Simulation summary

| Crystal | Symmetry | Functional | Cell volume per atom [Å^3/atom] |
|---|---|---|---|
| Ta5Pd | P-1 | r²SCAN | 17.5 |
| LaYO3 | C2/m | PET-MAD-S 1.6 (machine-learned potential) | 15.0 |